{"formula": "(0001)-oriented alpha-quartz SiO2 substrate with 9.7 geminal surface hydroxyls per nm²", "case": "ordered monolayer of the aminosilane C14H16F17NSi (O-H* + R-SiMe2(NMe2) → O-SiMe2R* + HNMe2, R = 1H,1H,2H,2H-perfluorodecyl), packing density 1.95 molecules/nm², 2 per supercell", "xc": "r2SCAN+rVV10 on rev-vdW-DF2 geometries", "remark": "not checked against measurements", "energy change per molecule on reaction of the gas with the uncoated surface (negative if energy is released) [eV]": -1.29}
{"formula": "β-Si3N4(0001) (6.0 OH/nm², 6.0 NH/nm²)", "case": "ordered monolayer of the silanetriol C4H12O3Si (O-H* + R-Si(OH)3 → O-Si(OH)2R* + H2O, R = butyl), packing density 4 molecules/nm², 2 per supercell", "xc": "optB88-vdW on rev-vdW-DF2 geometries", "remark": "not checked against measurements; the silanes aren't cross-linked", "energy change per molecule on reaction of the gas with the uncoated surface (negative if energy is released) [eV]": -0.97}